DFT results

Hf4Al4C7 in P-3m1, plane: (0 0 1), along: 1 0 0 by r2SCAN -> τ_ideal on (001) along [100] 20.77 GPa, shear strain γ at the maximum of the stress–strain curve 18 %
ZrTa2B6 in P6/mmm, plane: (0 0 1), along: 1 0 0 by r2SCAN -> τ_ideal on (001) along [100] 30.3 GPa, shear strain γ at the maximum of the stress–strain curve 15 %